First-principles data

crystal & system & method & remark & result \\
\hline
gas-phase reaction ScBr$_3$ + CH$_3$OH → Sc(CH$_3$O)Br$_2$ + HBr & - & PW6B95-D3(BJ)//ωB97X-D3(BJ) & the same calculation in ωB97M-V missed its lab check on transition metals' reaction enthalpies & reaction enthalpy at 298 K 9.5 kJ/mol \\
the gas-phase reaction CHCF → CCF + H & - & rev-vdW-DF2//PBE0-D3(BJ) & - & reaction enthalpy at 298 K 545.2 kJ/mol \\
gas-phase reaction Al(CH3)3 + Si(O)(OSiH3)2 → Al(OSi(CH3)(OSiH3)2)(CH3)2 & second reactant: a molecular model of a silanone, which is an Si=O; surface modeled: silica & r2SCAN-D4//ωB97X-D3(BJ) & not checked against measurements; the new group bends back onto the metal, which a surface may not allow & reaction enthalpy at 298 K -371.4 kJ/mol \\
vapor-phase conversion of Ta(CH$_3$)$_3$Cl$_2$ and Si$_2$H$_6$ into TaH(CH$_3$)$_2$Cl$_2$ and CH$_3$SiH$_2$SiH$_3$ by exchange of ligands & - & PBE0-D3(BJ)//ωB97X-D3(BJ) & not checked against measurements & reaction enthalpy at 298 K -3.6 kJ/mol \\
vapor-phase conversion of MoO$_2$Br$_2$ and AlH$_3$ into MoH(O)$_2$Br and AlH$_2$Br by exchange of ligands & - & CCSD(T)//ωB97X-D3(BJ) & not checked against measurements & reaction enthalpy at 298 K -25.8 kJ/mol \\
the gas-phase reaction TaI5 + H2S → TaI4(SH) + HI & - & ωB97M(2)//PBE0-D3(BJ) & not checked against measurements & reaction enthalpy at 298 K 20.3 kJ/mol \\
gas-phase reaction MoH2Cp2 + SiF(OSiH3)3 → MoHCp2F + SiH(OSiH3)3 & second reactant: a molecular model of a fluoride; surface modeled: silica & PBE0-D3(BJ)//ωB97X-D3(BJ) & not checked against measurements & reaction enthalpy at 298 K 141.4 kJ/mol \\
gas-phase reaction TeH(nPr) → Te + C3H8 & - & ωB97M(2)//PBE0-D3(BJ) & not checked against measurements; spin-orbit coupling is treated only roughly & reaction enthalpy at 298 K 72.2 kJ/mol \\
gas-phase reaction Se(iPr)2 → SeH(iPr) + propene & - & ωB97M(2)//PBE0-D3(BJ) & not checked against measurements & reaction enthalpy at 298 K 92.1 kJ/mol \\
the gas-phase reaction Si(NHtBu)4 → Si(NH2)(NHtBu)3 + Me2C=CH2 & - & ωB97M-V//PBE0-D3(BJ) & not checked against measurements & reaction enthalpy at 298 K 64.5 kJ/mol; Gibbs energy of reaction at 298 K and 1 bar 3 kJ/mol; Gibbs energy of reaction at 500 K and 1 bar -41 kJ/mol; Gibbs energy of reaction at 700 K and 1 bar -85 kJ/mol \\
gas-phase reaction Y(iPr-amd)3 + H2O → Y(OH)(iPr-amd)2 + HiPr-amd & iPr-amd: N,N'-diisopropylacetamidinato & r2SCAN-D4//PBE0-D3(BJ) & not checked against measurements & reaction enthalpy at 298 K 43.9 kJ/mol \\
gas-phase reaction MoCl5 → MoCl4 + Cl & - & RPBE//PBE0-D3(BJ) & - & reaction enthalpy at 298 K 185.3 kJ/mol \\